Computed values

| Crystal | Space group | Method | Result |
|---|---|---|---|
| HgMg2S3 | Fdd2, no. 43 | r²SCAN shifted to the HSE06 gap | computed blueshift of the absorption onset from the bandgap 0.06 eV; direct absorption edge (α = 10 μm⁻¹) 3.49 eV; absorption coefficient at 589 nm from direct transitions 0.00 per μm; ideal solar cell efficiency η (thickness L = 0.5 μm, direct absorption) 7.0 % |
| Co3MgBiO8 | R-3m, no. 166 | DFT-HSE06 | computed lowest direct bandgap 1.58 eV; computed Eg^SOC 1.07 eV; computed SOC-corrected minimum direct gap 1.59 eV |
| ordered Mg0.5Zn0.5Al2 | Pmmm, no. 47 | DFT-r2SCAN | mean atomic volume 16.8 Å³ per atom |
| Zr2Fe2Ca3SiO12 | I4_1/acd, no. 142 | r²SCAN+U | B/G 1.98; vl 7.14 km s⁻¹; transverse sound velocity 3.93 km s⁻¹; average acoustic velocity 4.38 km s⁻¹; Debye temperature 560 K; minimum lattice thermal conductivity κ_min 1.5 W/m-K |
| OsGd6O12 | R-3, no. 148 | DFT-r2SCAN | electron band mass 7.90 m₀ |
| ErPSe4 | P-1, no. 2 | r²SCAN+rVV10 shifted to the HSE06 gap | long-wavelength limit of the optical refractive index n∞ 2.54; high-frequency dielectric constant ε∞ 6.48; index of refraction at 589 nm 2.77; static electronic birefringence 0.220; Δn(589 nm) 0.280; direct absorption edge (α = 1 μm⁻¹) 2.39 eV |
| Co2AgF12 | P-1, no. 2 | DFT-HSE06 | computed lowest direct bandgap 1.95 eV |
| UAg2Br6 | R-3, no. 148 | r²SCAN+U | total magnetic moment per atom 0.22 Bohr magnetons per atom |
| Cd(BrO3)2·2H2O | P212121 | r²SCAN+rVV10 | mean atomic volume 11.3 Å³ per atom |
| GeSi15 | P-1 | DFT-r2SCAN | rigidity modulus 67.9 GPa; E-modulus 165 GPa; Poisson coefficient 0.21; ρ 2.52 g/cm^3; incompressibility K 95.4 GPa; universal anisotropic index 0.22 |
| Mn4Sc2Si5 | Ibam, no. 72 | DFT-r2SCAN | total magnetic moment per atom 0.00 Bohr magnetons per atom |
| Ga3Lu5 | P6_3/mcm, no. 193 | DFT-r2SCAN | D(EF) 1.10 per eV per atom |
| RbRa2Fe2F9 | P1 | DFT-HSE06 | computed lowest direct bandgap 4.00 eV; computed Eg^SOC 3.96 eV |
| Ga3ZnY4 | Pmm2, no. 25 | DFT-r2SCAN | rigidity modulus 41.2 GPa; E-modulus 103 GPa; Poisson coefficient 0.25; ρ 5.48 g/cm^3; incompressibility K 68.5 GPa; universal anisotropic index 1.2 |
| ordered Ba0.6Sr0.4Cl2 | R-3m, no. 166 | DFT-HSE06 | computed band gap 6.69 eV |
| Bi4Pd3Ce3 | I-43d, no. 220 | r²SCAN+rVV10 | per-atom electron population of the occupied Ce(5d) states 2.2; band center ε_5d − EF of occupied Ce states -2.10 eV; per-atom electron population of the occupied Ce(4f) states 1.1; band center ε_4f − EF of occupied Ce states -0.39 eV; per-atom electron population of the occupied Pd(4d) states 9.3; band center ε_4d − EF of occupied Pd states -3.15 eV |